Computed values

With DFT-LDA, we obtain for a neutral Se vacancy defect (site 1 of 5) in Ga7AlSe5S3 (#156) (48-atom supercell, referenced to the pure elements) (remark: doubtful: it includes the strain energy of another functional's geometry) a ΔEf of 3.2 eV.

With vdW-DF2, we obtain for a neutral S interstitial in MnS2 (Pm) (24-atom cell, Mn-rich) (remark: doubtful: it includes the strain energy of another functional's geometry) a ΔEf of 3.8 eV.